Simulation summary

ωB97M-V/C-PCM//B3LYP-D4 predicts that the aqueous-phase peracetic acid oxidation of the Ge-Sn bond in a GeH$_2$(OH)-SnH$_3$ cluster representing GeSn (3 further explicit waters, etchant at 1 mol/L, one-step oxidation) (remark: this method missed its lab check) has a Gibbs energy of the transition state relative to the separated reactants (Ge-O forms, Sn-O forms, Ge-Sn breaks, O-O breaks and H transfer, 25 °C) of 124.9 kJ/mol. DLPNO-CCSD(T)/CBS//B3LYP-D4 plus ωB97M-V/SMD solvation predicts that the splitting of the silicon–chlorine bond of Si(SiH$_3$)$_3$–Cl (a cluster mimicking silicon etched with a halogen) by OH⁻ in water (2 further explicit waters, etchant at 1 mol/L, direct path with no adduct) (remark: this method missed its lab check; no saddle was found, so a constrained structure stands in for it) has a Gibbs energy of the transition state relative to the separated reactants (Si-O forms, Si-Cl breaks and H transfer, 25 °C) of 37.3 kJ/mol. DLPNO-CCSD(T)/CBS//B3LYP-D4 plus ωB97M-V/SMD solvation gives cleavage of the Si-Si linkage in the Si cluster model SiH$_3$-SiH$_3$ by H2O in aqueous solution (no further explicit waters, etchant at 1 mol/L, direct path with no adduct) (remark: this method missed its lab check) a Gibbs energy of the transition state relative to the separated reactants (Si-O forms, Si-Si breaks and H transfer, 25 °C) of 186.3 kJ/mol and a Gibbs energy of the product complex relative to the separated reactants (25 °C) of -52.9 kJ/mol.